We ran r2SCAN on the (001) surface of Pt2Ge3 (Pnma) (ending in Ge over Ge and Ge) and found that its E$_{surf}$ is 1.10 J/m^2. When the (001) face of MnGaGe (No. 129) (terminated by Ga over Ge) is calculated with r2SCAN, the out-of-plane displacement of outer gallium atoms (positive away from the slab centre) is 0.11 angstrom. We ran r2SCAN on the (130) face of Cu$_3$Sn (No. 63) (terminated by a half layer of Sn over a half layer of Cu, Cu, Cu, 2 Cu and 2 Sn) and found that its work function φ is 4.46 eV. We ran r2SCAN with HSE06 band edges on a vacant Si site in olivine-type Mg$_2$SiS$_4$ (optimal growth conditions for forming the defect) (remark: further charges may be stable) and found that its defect formation energy at the valence band maximum (q = +3) is 0.10 eV, its defect formation energy at the valence band maximum (q = +2) is -0.54 eV, its defect formation energy at the valence band maximum (q = +1) is 0.74 eV, its defect formation energy at the valence band maximum (q = 0) is 2.37 eV, its defect formation energy at the valence band maximum (q = -1) is 5.41 eV and its defect formation energy at the valence band maximum (q = -2) is 7.46 eV. We ran DD-RSH-CAM on S on the O site in monazite-type BiPO$_4$ (on the 4e position, fractional coordinates 0.18, 0.51, 0.24) (remark: further charges may be stable) and found that its E(+4/+2) - E$_{VBM}$ is 2.42 eV, its E$_{CBM}$ - E(+4/+2) is 4.07 eV, its E(+2/0) - E$_{VBM}$ is 2.52 eV, its E$_{CBM}$ - E(+2/0) is 3.97 eV, its E(0/-4) - E$_{VBM}$ is 5.69 eV and its E$_{CBM}$ - E(0/-4) is 0.79 eV. When a neutral Zn vacancy in Cd3ZnSe4 (P-43m) (Zn-rich) is calculated with r2SCAN+rVV10, the formation energy without structural relaxation is 4.05 eV and the net magnetic moment change Δμ is 0.0 μB. When a vacant Hg site in AgHg$_2$AlS$_4$ (No. 121) is calculated with r2SCAN with HSE06 band edges (remark: further charges may be stable), the E(+4/+2) - E$_{VBM}$ is 0.03 eV, the E$_{CBM}$ - E(+4/+2) is 1.54 eV, the E(+2/0) - E$_{VBM}$ is 0.53 eV, the E$_{CBM}$ - E(+2/0) is 1.04 eV, the E(0/-1) - E$_{VBM}$ is 0.60 eV and the E$_{CBM}$ - E(0/-1) is 0.97 eV. We ran r2SCAN+rVV10 on the (101) face of AgMg$_2$AlSe$_4$ (No. 121) (terminated by a half layer of Ag over Se) and found that its E$_{surf}$ is 0.64 J/m^2.